First-principles data

We ran r²SCAN+rVV10 on the reaction O-GaMe2* + MeNH2 → O-GaMe(NHMe)* + CH4 (co-reactant's ligand exchange; following O-H* + GaMe3 → O-GaMe2* + CH4; the grafted Ga is bonded to one O and one OH of the surface) on α-cristobalite SiO₂(101) at a hydroxyl coverage of 4.9 nm⁻² (one OH per silanol Si) (simulation cell of area 1.63 nm²) and found that its TS bond length of the new Ga-N bond is 1.99 Å, its TS bond length of the new H-O bond is 1.66 Å, its TS bond length of the new H-C bond is 1.27 Å, its TS bond length of the scissile N-H bond is 1.05 Å, its TS bond length of the scissile O-H bond is 1.40 Å and its TS bond length of the scissile Ga-C bond is 2.17 Å.